First-principles data

At the HSE06 level, MgCd₃S₂Te₂ [Amm2, No. 38] shows an energy of formation of -0.80 eV per atom.
According to LDA, Mg₂Ni₃In [R3̄m, No. 166] has an energy of formation of -0.19 eV per atom.
According to WC, MgInGa₄Se₈ [F4̄3m, No. 216] has an energy of formation of -0.55 eV per atom.
At the PET-MAD-S 1.6 (machine-learned potential) level, Cs₂SrSnTe₄ [I4̄2m, No. 121] shows an energy of formation of -1.15 eV per atom.